Na2FeIrO6 (sodium iron iridium oxide) [Cm] by r2SCAN+U => largest spin moment within a sphere 3.89 μB